Calculated properties

Formula, Space group, System, Functional, Remark, Formation energy E_f [eV]
Co1 H3 Lu1, #63, "neutral point defect v_H (4-fold site), 30-atom cell, from the pure elements", PBEsol, -, 1.0
As2 In3 Sb1, #25, "neutral point defect Sb_In (site 3 of 4), 24-atom cell, from the pure elements", vdW-DF3-opt1, doubtful: it includes the strain energy of another functional's geometry, 1.4
Al2 Cu2 Pt1 Rh1 Ti2, #115, "neutral point defect v_Cu (site 1 of 2), 32-atom cell, from the pure elements", HSE06, doubtful: it includes the strain energy of another functional's geometry, 0.5
Ca2 Ir3 Rh1 Sn4, #115, "neutral point defect v_Sn (site 2 of 3), 30-atom cell, from the pure elements", r2SCAN, -, 2.4